Calculated properties

Compound  Space group  System  Theory  Remark  Result
ε-Au3In  -  -  PBEsol  -  density of states within about 0.4 eV of the Fermi energy 0.306 states/eV per atom
ordered LiTa0.5Nb0.5S3  R3  neutral Nb on the Li site (site 2 of 2), periodic cell with 30 atoms  r2SCAN  doubtful: the moment doesn't fit the electron count, so bands are partly filled on this k-mesh  total spin magnetic moment of the cell 0.875 μ_B; maximum local spin moment 0.514 μ_B